According to SevenNet-l3i5 (machine-learned potential), ZrTaC2 in #25 ((001) in-plane biaxial strain of -0.75%) has an average volume per atom of 12.0 Å3/atom.
At the revPBE level, SrCoAsO2 in #123 shows a magnetic moment of 0.37 Bohr magnetons per atom.
According to MACE-MPA-0 (machine-learned potential), SrCaMn2O6 in Fm-3m (remark: not the ground state) has an average volume per atom of 11.3 Å3/atom.
At the r2SCAN+rVV10 level, Ga3Ni3P4Cl4 in Imm2 (on the lattice of Fe3Ni3P4Cl4) (remark: doubtful) shows a DOS near E_F (about ±0.4 eV) of 0.271 states/eV per atom.